1. B<sub>7</sub>ReTb<sub>3</sub> [Cmcm, orthorhombic]: anisotropic Eliashberg theory in r²SCAN superconducting transition temperature from anisotropic Eliashberg theory with the r2SCAN functional 3.5 K
2. C<sub>2</sub>Nb<sub>2</sub>V [C2/m, monoclinic]: anisotropic Eliashberg theory in r²SCAN superconducting transition temperature from anisotropic Eliashberg theory with the r2SCAN functional 0.3 K
3. CuLaOSb [P4/nmm, tetragonal]: anisotropic Eliashberg theory in r²SCAN superconducting transition temperature from anisotropic Eliashberg theory with the r2SCAN functional 0.8 K
4. Sc2Pt3Al5 [Cmc21]: anisotropic Eliashberg theory in r²SCAN superconducting transition temperature from anisotropic Eliashberg theory with the r2SCAN functional 0.4 K
5. Dy<sub>2</sub>GaPd<sub>2</sub> [Immm, orthorhombic]: anisotropic Eliashberg theory in r²SCAN superconducting transition temperature from anisotropic Eliashberg theory with the r2SCAN functional 1.0 K
6. Ho<sub>3</sub>Se<sub>6</sub>Sr<sub>2</sub> [C2/m, monoclinic]: anisotropic Eliashberg theory in r²SCAN superconducting transition temperature from anisotropic Eliashberg theory with the r2SCAN functional 0.0 K
7. BaZn [Pm-3m, cubic]: anisotropic Eliashberg theory in r²SCAN superconducting transition temperature from anisotropic Eliashberg theory with the r2SCAN functional 1.2 K
8. Ga<sub>5</sub>Ni [I4/mcm, tetragonal]: anisotropic Eliashberg theory in r²SCAN superconducting transition temperature from anisotropic Eliashberg theory with the r2SCAN functional 0.1 K